Task: estimate the ωB97X-D3(BJ) result for gaseous Si(NsBu2)⁺ (singlet, cation of: (di-sec-butylamido)silicon).
Answer: Hirshfeld charge of the silicon atom 0.54 e and Hirshfeld charge on the di-sec-butylamido ligand 0.46 e

Task: estimate the rev-vdW-DF2 result for a parallel bilayer of BN midway between Ab Bc and Ab Ca stacking (ε$_{xx}$ = ε$_{yy}$ = +2%, atomic planes listed from the bottom, A/B/C for anions and a/b/c for cations) (remark: not checked against measurements; sensitive to the choice of valence shells).
Answer: energy relative to Ab Bc stacking 4.56 meV per unit cell and interlayer gap Δz between the interfacial atomic planes 3.327 angstrom

Q: What does r²SCAN on r²SCAN+rVV10 geometries give for a C atom (bonded to 3 H and Al) of intact adsorbed AlMe2Cl on pristine AlN (10$\bar{1}$0) facet (at a coverage of 1.08/nm²) (remark: at best metastable, as a reacted form is lower)?
A: The C Bader charge (ground state) is -0.72 e, the Bader charge on C in the core-hole state, including the charge of the hole is -1.37 e and the increase in the adsorbate's Bader electron population with the core hole (an overestimate of the charge transfer) is 0.15.

Task: estimate the RPBE result for the Ti adatom on Al-terminated L10 TiAl(111) (ideal bulk truncation, energetically most favorable termination) (remark: the same calculation in r2SCAN missed its lab check on pure metals' adatoms; may include the magnetism of the slab's underside; uses lower magnetic states in which it wasn't relaxed; this ideal face wouldn't be stable in equilibrium).
Answer: migration energy barrier in the [1$\bar{1}$0] direction 0.91 eV and E$_m$ (⊥ [1$\bar{1}$0]) 0.91 eV